crystal, functional, separation work [J m⁻²], d_min (film–substrate) [Å], interface dipole potential [eV]
KO(111) (Cmce)/In4Sn3O12(001) (P-1) interface, r2SCAN+rVV10, 1.01, 2.12, -3.49